r²SCAN predicts that Zn2SnGeO6 [R3] (+1% biaxial strain in the (0001) plane) has a calculated E_g (direct) of 2.111 eV.